First-principles data

Compound, Case, Method, Remark, Result
m-HfO2, "interstitial tantalum (Ta_i), charge 0, spin 1/2, about C1 symmetry, nucleus: Hf with 7 O at 2.03 to 2.26 Å, 5.19 Å from the atom with the most spin", PBEsol on HSE06 geometries, -, Voronoi spin population of the atom 0.008 electrons
H2 adsorbed on the (111) face of iridium with an existing adlayer of 1.2 EtCp/nm², supercell area of 1.61 nm², rev-vdW-DF2, this method missed its lab check on clean surfaces; the clean surface's cell may differ in width, ΔE_ads relative to the clean surface (positive = weaker adsorption) -0.04 eV